wurtzite GaN with Sc on 33.3% of the cation sites, (0001) film at 0% biaxial strain, one quasi-random Ga32Sc16N48 cell; DFT-r2SCAN (remark: not checked against measurements); thickness-mode electromechanical coupling coefficient kt²: 8.9 %
amorphous InGaZnO4, Ga atom (bonded to 4 O; 3.54 Å from the defect) at interstitial H (charge -1; as a hydroxyl; nearest metals Ga at 2.4 Å, Zn at 2.6 Å, In at 2.8 Å, Ga at 3.1 Å and Zn at 3.3 Å); LAK on r²SCAN geometries (remark: such values missed their lab check; a learned potential made the glass; metals trap two of the electrons, and in HSE06 such forms are almost never as stable as charge +1; includes a lasting rearrangement of the glass); ⁷¹Ga quadrupolar coupling constant C_Q: 25.1 MHz
H2O adsorbed on Si-terminated PtSi(011) (axes b < a < c); r²SCAN+rVV10//rev-vdW-DF2 (remark: the same calculation in rev-vdW-DF2 missed its lab check); energy of adsorption (negative = exothermic): -0.71 eV
In-Ga-Zn oxide (amorphous, 4:1:1 metal atomic ratio), O atom (bonded to 1 In, 1 Ga and 2 Zn; 3.09 Å from the defect) at interstitial H (charge +1; as a hydroxyl; nearest metals Zn at 2.3 Å, In at 2.6 Å, Ga at 2.7 Å, In at 2.7 Å and In at 2.9 Å); DFT-r2SCAN (remark: not checked against measurements; a learned potential made the glass; includes a lasting rearrangement of the glass; without the cell's charged background, about 0.2 eV higher per unit of positive charge; with the core hole its sign may differ); initial-state contribution to the O 1s binding energy shift from the average over O atoms in the defect-free film: 0.38 eV; change in the atom's initial-state O 1s binding energy on introducing the defect: 0.42 eV
GaAs (F-43m), recoiling As atom, single 10.9 eV recoil event, 4 Ga nearest neighbours, 144-atom supercell at 0 K, initial velocity ~3° from [-1-1-1] and 3° from the vector to one of those neighbours, aimed to miss the Ga atom 2.5 Å ahead by 0.1 Å; r²SCAN molecular dynamics; potential energy relative to the perfect crystal at 7.31 fs: 1.18 eV; potential energy relative to the perfect crystal at 9.56 fs: 2.15 eV; potential energy relative to the perfect crystal at 11.94 fs: 3.50 eV; potential energy relative to the perfect crystal at 17.64 fs: 6.42 eV; potential energy relative to the perfect crystal at 27.71 fs: 3.87 eV; potential energy relative to the perfect crystal at 40.23 fs: 2.65 eV
breakdown of CCCH(O)O already adsorbed on molybdenum (321) into HCOO* and C2*; harmonic transition-state theory on r²SCAN+rVV10//rev-vdW-DF2 (remark: the same calculation in rev-vdW-DF2 missed its lab check on barriers); log10 of the rate constant of the forward reaction in s⁻¹ at 200 °C: 9.8; log10 of the rate constant of the forward reaction in s⁻¹ at 300 °C: 10.5; log10 of the rate constant of the forward reaction in s⁻¹ at 400 °C: 10.9; log₁₀(k_−1/s⁻¹), reverse step, per site with θ = 1 for each reacting adsorbate, T = 300 °C: 5.8
TiO2 (amorphous), one He atom, at the bottleneck of one simulation cell, within a ring of 5 Ti and 5 O, centered 1.63 Å from the nearest atom of the unperturbed glass, shortest contact He···O 2.17 Å; transition-state theory on r²SCAN+rVV10 (remark: not checked against measurements; a learned potential made the glass; bonds of the glass change; uncertain by an order of magnitude or more; a real film may be far more permeable); log_10 of the 25 °C dilute-gas permeability through that cell, expressed in mol s⁻¹ m⁻¹ Pa⁻¹: -29.7; log_10 of the 200 °C dilute-gas permeability through that cell, expressed in mol s⁻¹ m⁻¹ Pa⁻¹: -23.6; log_10 of the 400 °C dilute-gas permeability through that cell, expressed in mol s⁻¹ m⁻¹ Pa⁻¹: -20.6
In-Ga-Zn oxide (amorphous, 2:1:2 metal atomic ratio), O atom (bonded to 3 In and 1 Ga; 3.00 Å from the defect) at an O vacancy (charge +2; the missing O was bonded to 2 In, 1 Ga and 1 Zn; nearest metals Zn at 2.0 Å, Ga at 2.4 Å, In at 2.4 Å, In at 2.4 Å and Zn at 3.2 Å); HSE06 on r²SCAN geometries (remark: such values missed their lab check; a learned potential made the glass; includes a lasting rearrangement of the glass); ¹⁷O QCC (C_Q): -0.93 MHz
rutile GeO2 (P42/mnm), point defect Hf_Ge, isotropic average, with 1e20 neutral defects per cm³; r²SCAN + T-matrix and Boltzmann transport (remark: this method missed its lab check); κ_lat at room temperature with boundary scattering (L = 20 nm): 13.1 W/(m·K); κ_lat at room temperature with boundary scattering (L = 100 nm): 21.5 W/(m·K); κ_lat at room temperature with boundary scattering (L = 1000 nm): 30.3 W/(m·K)
polar orthorhombic (Pca21) HfO2 with Ba on 3.12% of the cation sites and compensating vacancies on 1.56% of the O sites, (001) film at +1% biaxial strain, one quasi-random Hf31BaO63 cell, uniform polarization reversal through the tetragonal structure; HSE06 on r²SCAN+rVV10 geometries (remark: the tetragonal structure is no minimum here, so the path may pass by others); calculated band gap (at the transition state): 5.73 eV
gaseous LaCl3(py), py: pyridine; PBE0-D3(BJ); dipole moment μ: 7.38 D; highest occupied molecular orbital eigenvalue, ε_HOMO: -8.25 eV; calculated HOMO-LUMO energy gap: 5.78 eV; zero-point correction: 245.1 kJ mol⁻¹; absolute entropy at 298 K (standard state): 486 J/(mol K); strongest infrared absorption peak, harmonic wavenumber: 307 cm⁻¹
Mg/Sb co-substituted anatase TiO2 with 1 Mg and 2 Sb on the Ti sublattice per 8 f.u., most stable of the configurations tested, unstressed, P2 space group; HSE06 on r²SCAN+rVV10 geometries (remark: not checked against measurements); calculated band gap: 3.97 eV
SiCl2I2 adsorbate on IrSi(011) with Si termination, indexed with axes b < a < c; r²SCAN+rVV10//rev-vdW-DF2 (remark: the same calculation in rev-vdW-DF2 missed its lab check); energy of adsorption (negative = exothermic): -0.88 eV; formation energy referenced to gas-phase HCl, SiH4, HI and H2: -3.87 eV
a 6-atom Co cluster on Si(111), with one CH3 on each top Si atom; r²SCAN+rVV10 (remark: this method missed its lab check; reactions weren't searched for, so a lower one may exist); energy difference E(surface bonds broken) − E(lowest intact form): -5.28 eV
β-Si3N4, point defect Cr_Si, charge +1, spin 1/2, about Cs symmetry, nucleus: N with 2 Si at 1.76 to 1.77 Å and 1 Cr at 1.77 Å, 1.77 Å from the atom with the most spin, mean of 3 alike; r²SCAN on HSE06 geometries (remark: in a test radical the isotropic part was over 25% off the all-electron value); isotropic hyperfine parameter A_iso of ¹⁴N: -8.12 MHz; ¹⁴N anisotropic hyperfine constant b (A∥ = a + 2b): -3.04 MHz
an isolated pair of neutral Mn and Te atoms, lowest electronic state found, head-on collision, by centre-of-mass energy; scalar-relativistic MP2 (remark: not checked against measurements); distance of closest approach at 3000 eV: 0.4403 Å
CH3C(C)C(CH)CH3/Ru(10-11); rev-vdW-DF2; sum of net atomic Bader charges over the adsorbate: -0.94 e; work-function difference between the surface with and without the adsorbate, one adsorbate per 0.93 nm²: -0.83 eV; highest-frequency harmonic mode of the adsorbate: 3026 cm⁻¹
the gas-phase dissociation AuS⁻ → Au⁻ + S; ωB97M-V//ωB97X-D3(BJ) (remark: not checked against measurements; unsure, as CCSD(T) disagrees; includes a large, rough spin-orbit shift); fragmentation energy at 0 K: 3.06 eV
formation of [SnF2(OH)2(H2O)2] and H2O from [SnF(OH)3(H2O)2] and HF in aqueous solution; r²SCAN-D4/SMD//B3LYP-D4 with no outer waters (remark: not checked against measurements, and ωB97M-V/SMD's mean absolute error on binding constants is 8.1 log units); logarithmic equilibrium constant log K at 25 °C: 7.2
isolated Ru adatom on Co(0001) with 25% Ga in the top layer; transition-state theory on RPBE (remark: not checked against measurements; the added element's arrangement is assumed; the prefactor is assumed, and may be tenfold off); per-path rate constant for adatom exchange with a surface atom at 25 °C: 1.1e-07 s⁻¹; per-path rate constant for adatom exchange with a surface atom at 100 °C: 0.00080 s⁻¹; per-path rate constant for adatom exchange with a surface atom at 250 °C: 19 s⁻¹; per-path rate constant for adatom exchange with a surface atom at 400 °C: 5100 s⁻¹
H-covered 4H-SiC(000-1) with bilayer steps, reaction NH2(g) + H* → NH3(g) (abstraction by a radical) at a surface Si atom at a step's edge, 2.62 nm² cell; HSE06-D3(BJ)//r²SCAN+rVV10 (remark: not checked against measurements); energy of adsorption before reaction, with negative values for bound states: -0.22 eV; overall reaction energy, from separated reactants to separated products: -0.93 eV; E_rxn with the gaseous product still adsorbed, relative to the separated reactants: -1.20 eV; energy of desorption of the gaseous product: 0.27 eV
m-HfO2, point defect Re_Hf, net spin moment: 0 μB for charge +3, 1 μB for charge +2; DFT-r2SCAN (remark: the host also self-traps holes; such energies were too low in their lab check); vertical optical transition energy for hole ionization at q = +3: 1.54 eV
gaseous Ni(iPr-amd), name: (N,N'-diisopropylacetamidinato)nickel; PBE0-D3(BJ)//ωB97X-D3(BJ) (remark: not checked against measurements; lacks the spin-orbit correction); AEA (anion rearranges): 0.46 eV
disordered RuO2 layer on Ru(0001), with 3.8 OH per nm² (a model of ruthenium's native oxide), reaction SiMe3(NMe2) → SiC5H15N(H)* (in which the surface's O-H bond parts, with what it took from the surface in brackets; SiMe3(NMe2) = (dimethylamino)trimethylsilane), surface cell area 1.57 nm², p = 10 Pa; transition-state theory on r²SCAN+rVV10 (remark: this method missed its lab check on sticking probabilities; includes a change of the surface's moments; includes a rearrangement of the surface; no saddle was found; one patch of a glass that a learned potential made; the product can fall back, so it assumes a further step that takes 1 s); log10 of the net rate per site in s⁻¹ at 150 °C, ignoring competing reactions: 0.5; log10 of the net rate per site in s⁻¹ at 250 °C, ignoring competing reactions: -0.7; log10 of the net rate per site in s⁻¹ at 350 °C, ignoring competing reactions: -2.8; log10 of the net rate per site in s⁻¹ at 450 °C, ignoring competing reactions: -4.3